Simulation summary

According to PBEsol, ordered NiGe₀.₅Si₀.₅ (P2₁) (+2.4% biaxial strain in the (001) plane) has a longest Si–X distance (X = first-shell neighbor) of 2.902 Å and an ε_⊥ (normal to the (001) plane) of -3.202 %.
According to LDA, TaSiC₂ (Pm) (-2% biaxial strain in the (001) plane) has a longest Si–X distance (X = first-shell neighbor) of 1.931 Å and an ε_⊥ (normal to the (001) plane) of 1.605 %.